Computed values

## Ru-Co-Cu-Al compound RuCoCuAl [F-43m], (110) slab, 6.1 Å film
PBEsol results
remark: doubtful: the cell's symmetry or starting geometry may have kept it from a lower structure
average nearest-neighbour interatomic distance: 2.456 angstrom
z_max − z_min of the slab's atomic positions: 4.196 angstrom
shortest interatomic distance: 2.402 angstrom

## Lu-Pt-Sn compound LuPtSn [P-62m], (10-10) slab, 12.8 Å film
HISS results
calculated band gap Eg: 0.00 eV

## Zr-Nb-Fe compound Zr2Nb3Fe [R-3m], Ru_{Fe}, 1 in 4
r²SCAN results
a-axis length: 5.599 angstrom
cell length c: 12.44 angstrom
avg. dopant–NN distance (6 neighbors): 2.697 angstrom
ΔV_atom/V_atom: 0.881 %

## CaGe2O5 [P-1], Ba substituting for Ca, 1 in 4
DD-RSH-CAM+SOC results
calculated largest gap near EF: 6.251 eV
calculated electronic gap between occupied and empty levels: 6.251 eV

## MoVSe2Te2 [P3m1], Sc_{V}, 1 in 4
r²SCAN results
near-Fermi-level density of states (DOS, window half-width ≈ 0.4 eV): 0.351 states/eV per atom
spin polarization around the Fermi energy: 30.43 %
total magnetization of the cell: 4.223 μ_B
largest local magnetic moment (spin contribution): 1.458 μ_B

## Y-Ti-Ga compound Y3TiGa12 [P4/mmm], neutral Ga_{i}, 32-atom cell
HSE06 results
near-Fermi-level density of states (DOS, window half-width ≈ 0.4 eV): 0.336 states/eV per atom

## Sr-Ag-Bi compound SrAgBi [R-3m], (11-20) slab, 7.5 Å film
BLYP results
near-Fermi-level density of states (DOS, window half-width ≈ 0.2 eV): 0.351 states/eV per atom

## magnesium lanthanum cobalt oxide MgLa2CoO6 [R-3], Rh_{Co}, 1 in 4
PBEsol results
near-Fermi-level density of states (DOS, window half-width ≈ 0.4 eV): 0.414 states/eV per atom
spin polarization around the Fermi energy: -69.77 %
total magnetization of the cell: 4 μ_B
largest local magnetic moment (spin contribution): 0.675 μ_B

## Hf2ZrCN2(010) [Immm], 11.4 Å film
r²SCAN results
near-Fermi-level density of states (DOS, window half-width ≈ 0.2 eV): 0.268 states/eV per atom

## MoSi2-type Ti2Pd [I4/mmm], Cd_{Ti}, 1 in 18
N12 results
near-Fermi-level density of states (DOS, window half-width ≈ 0.4 eV): 0.953 states/eV per atom

## In3GaPAs3(11-20) [P3m1], 10.5 Å film
HISS results
electron affinity χ: 3.79 eV

## NiTe [R3m], sheet, 2 layers
rVV10 results
cleaving energy: 0.64 J m⁻²

## Sn3Ge2Se10 [P-3m1], neutral Ge-on-Se antisite (site 1 of 5), 45-atom cell, from the pure elements
MACE-MPA-0 (machine-learned potential) results
remark: doubtful: it includes the strain energy of another functional's geometry
ΔEf: 1.25 eV

## yttrium zinc nickel germanide YZnNiGe2 [I-4m2], (100) slab, 6.0 Å film
HISS results
calculated band gap Eg: 0.00 eV

## Co-Cu-Ni-Al compound CoCu4NiAl6 [P2/m]
PBEsol results
enthalpy of mixing ΔH_mix from the P2/m end members Co5NiAl6 and Cu5NiAl6: -25.61 meV/atom

## palladium nickel phosphide PdNi2P [Cmcm], (001) slab, 13.0 Å film
HSE06 results
work function Φ: 4.20 eV

## rubidium silver oxide RbAgO2 [Cmcm], (100) slab, 11.6 Å film
HISS results
electron affinity χ: 2.56 eV

## tantalum titanium carbide Ta5Ti3C8 [R3m], Nb_{Ta} (site 3 of 5), 20% Nb
r²SCAN results
a-axis length: 3.128 angstrom
cell length c: 61.12 angstrom
avg. dopant–NN distance (6 neighbors): 2.229 angstrom
ΔV_atom/V_atom: 0.156 %

## MoSi2-type Au2Al(101), 15.6 Å film
LDA results
near-Fermi-level density of states (DOS, window half-width ≈ 0.2 eV): 0.238 states/eV per atom

## Zr2TaMoC4 [P1], Sc substituting for Ta, 1 in 4
HSE03+SOC results
near-Fermi-level density of states (DOS, window half-width ≈ 0.4 eV): 0.304 states/eV per atom

## Mo-Rh-Co compound Mo2Rh3Co3 [P-6m2], neutral V_{Mo} (site 2 of 2), 24-atom cell
r2SCAN+rVV10 results
near-Fermi-level density of states (DOS, window half-width ≈ 0.4 eV): 0.747 states/eV per atom
spin polarization around the Fermi energy: -23.73 %
total magnetization of the cell: 12.53 μ_B
largest local magnetic moment (spin contribution): 1.735 μ_B

## PdFeCl4 [I-4]
PBEsol results
largest local magnetic moment (spin contribution): 3.402 μ_B

## Ti3GaCN [P-3m1], neutral V_{Ti} (next to 3 N), 48-atom cell
MS0 results
near-Fermi-level density of states (DOS, window half-width ≈ 0.4 eV): 0.343 states/eV per atom

## MoWO6 [P4mm], neutral F interstitial, 32-atom cell
r²SCAN results
total magnetization of the cell: 0.999 μ_B
largest local magnetic moment (spin contribution): 0.658 μ_B

## Nb-Mo compound Nb2Mo3 [P4/mmm]
r²SCAN results
near-Fermi-level density of states (DOS, window half-width ≈ 0.2 eV): 0.581 states/eV per atom

## scheelite-type hafnium germanate, Ru_{Hf}, 12.5% Ru
DSH results
remark: doubtful: differences from other cells or methods may come from unequal k-meshes, smearings or other settings
largest local magnetic moment (spin contribution): 1.478 μ_B

## MgLaAu2Zn2 [C2/m]
PBEsol results
near-Fermi-level density of states (DOS, window half-width ≈ 0.4 eV): 0.578 states/eV per atom
shear modulus (VRH average): 18.09 GPa
Young's modulus E in the Hill approximation: 50.74 GPa
Poisson's ratio from the Hill-averaged bulk and shear moduli: 0.402
vL (polycrystal): 3.401 km/s
polycrystalline shear wave velocity: 1.375 km/s

## Pt-In compound Pt5In [C2/m], neutral V_{Pt} (site 3 of 3), 36-atom cell, In-rich
SOGGA results
remark: doubtful: it includes the strain energy of another functional's geometry
ΔEf: 0.67 eV

## dimolybdenum carbide (Mo2C) [I4/mcm]
AM05 results
calculated band gap Eg: 0.00 eV
experiment: Mo2C (hexagonal, L'3 type, P63/mmc): band gap 0 eV (a metal, no gap)

## TaMo3CN(100) [Imm2], 4.3 Å film
PBEsol results
near-Fermi-level density of states (DOS, window half-width ≈ 0.2 eV): 0.706 states/eV per atom

## Zr-Ru-Rh compound Zr4Ru3Rh [Amm2]
r²SCAN results
remark: doubtful: the cell and its end members may not have kept one structure
enthalpy of mixing ΔH_mix from the Cmcm end members ZrRh and ZrRu: 4.558 meV/atom

## 2H-SnS2 [P-3m1], Li substituting for Sn, 16.7% Li
r2SCAN+rVV10 results
a-axis length: 3.678 angstrom
cell length c: 5.674 angstrom
avg. dopant–NN distance (6 neighbors): 2.531 angstrom
ΔV_atom/V_atom: -3.998 %